First-principles data

Ne + Al system (two neutral atoms in free space), zero of energy at infinitely separated atoms, lowest electronic state obtained by scalar-relativistic ωB97M-V (remark: not checked against measurements) → two-body interaction energy at 1.5 Å separation 3.493 eV, two-body interaction energy at 1.6 Å separation 2.481 eV, two-body interaction energy at 1.8 Å separation 1.336 eV, two-body interaction energy at 2 Å separation 0.745 eV, two-body interaction energy at 2.2 Å separation 0.410 eV, two-body interaction energy at 2.4 Å separation 0.217 eV
zinc-blende InP, Au replacing In, charge-neutral, N↑ − N↓ = 2 by HSE06 (partly with r2SCAN force constants) + T-matrix and Boltzmann transport (remark: the same calculation in r2SCAN missed its lab check; leaves out scattering by the defect's spin or reorientation; from a small supercell, whose images affect the defect strongly) → lattice thermal conductivity at 300 K for a defect concentration of 1 × 10¹⁷ cm⁻³ 70.2 W/m·K, κ_L at 300 K with 1 × 10¹⁸ defects/cm³ 61.5 W/m·K, κ_ph (T = 300 K, n_def = 1 × 10¹⁹ cm⁻³) 35.9 W/m·K, k_ph (300 K, defect conc. 1e20 cm⁻³) 12.0 W/m·K
bare (110) face of molybdenum, reaction MoO2Cl2 → MoO2Cl* + Cl* at a full inhibitor layer of diethyl sulfide (bound by Et2S → C2H5S* + C2H5*; 2.6 per nm²), 1.54 nm² supercell, gas pressure 10 Pa by transition-state theory on optB88-vdW//r2SCAN+rVV10 (remark: not checked against measurements; the inhibitors move aside, over an unknown barrier; the product can fall back, so it assumes a further step that takes 1 s; with estimated vibrations) → log10 of net reaction events per site per second at 250 °C, disregarding competing reactions -6.2, log10 of net reaction events per site per second at 400 °C, disregarding competing reactions -4.8, log10 of net reaction events per site per second at 550 °C, disregarding competing reactions -4.0
Co/Si-terminated CoSi(100): SiClOC(CH3)(CHC(CH3)(O))* -> SiOC(CH3)(CHC(CH3)(O))* + Cl* by RPBE//rev-vdW-DF2 (remark: not checked against measurements) → ΔE of reaction with adsorbates at infinite separation 0.12 eV
2H-AlN, As replacing N, charge +1, spin 1/2, about C3v symmetry, nucleus: Al with 4 N at 1.86 to 1.93 Å, 4.77 Å from the atom with the most spin, mean of 3 alike by HSE06 → atomic spin population (Voronoi partitioning) 0.005 electrons, atomic s spin population ρ_s (PAW sphere) 0.001 electrons, local p-channel spin population (PAW-sphere projection) 0.003 electrons, atomic d spin population ρ_d (PAW sphere) 0.001 electrons
(112)[1-10] symmetric tilt GB in C11b-structure WSi2 by r2SCAN + Landauer transport (remark: this method missed its lab check on pure metals' clean boundaries; sensitive to the cell, as the crystal has few channels; may not be converged) → area-specific resistance 10.6 fΩ m², 1 − T̄ (T̄ = mean electron transmission probability) 61.1 %, ballistic Landauer conductance per unit area 0.05754 ×10¹⁵ S/m²
amorphous In-Ga-Zn oxide (In:Ga:Zn = 1:2:1), O atom (bonded to 2 Ga and 1 Zn; 3.64 Å from the defect) at interstitial H (charge -1; as H on metal; nearest metals Zn at 1.5 Å, Ga at 2.1 Å, In at 3.3 Å, Zn at 3.4 Å and Ga at 3.5 Å) by r2SCAN (remark: such values missed their lab check; a learned potential made the glass; usually not the lowest form at this charge; includes a lasting rearrangement of the glass) → oxygen-17 quadrupolar coupling C_Q 5.83 MHz, asymmetry parameter of the nuclear quadrupole interaction 0.38
amorphous In-Zn-O with In:Zn = 1:1, O atom (bonded to 4 Zn at 1.88 to 1.99 Å), sample 3, generated by quenching, no defect introduced by HSE06 on r2SCAN geometries (remark: such values missed their lab check; a learned potential made the glass) → oxygen-17 quadrupolar coupling C_Q 1.68 MHz
gas-phase ion-pair formation e⁻ + Mo(NtBu)2Cl → Mo(NtBu)Cl⁻ + NtBu⁺ (rearranged) + e⁻ by B2GP-PLYP-D3(BJ)//ωB97X-D3(BJ) (remark: not checked against measurements; spin-contaminated) → thermochemical threshold E_th(0 K) 9.54 eV
gaseous W(NH2)2, name: diamidotungsten by r2SCAN-D4//ωB97X-D3(BJ) (remark: a ground state's spin is unsure) → electronic energy of the triplet state with respect to the quintet state 0.40 eV
the gas-phase ion-pair formation e⁻ + LaCl3(SMe2) → LaCl3⁻ + Me2S⁺ + e⁻ by B2GP-PLYP-D3(BJ)//ωB97X-D3(BJ) (remark: not checked against measurements) → thermochemical threshold E_th(0 K) 8.29 eV
Si-N bond scission by aqueous HF in Si(NH2)2F-NHSiH3 (a model cluster for Si3N4), 2 extra explicit H2O, [etchant] = 1 M, associative pathway by LC-ωPBE-D3(BJ)/SMD//B3LYP-D4 (remark: this method missed its lab check; the vibrations don't confirm a saddle) → free-energy difference at 25 °C (fifth transition state, with Si–N cleavage, minus separated reactants) -29.5 kJ mol⁻¹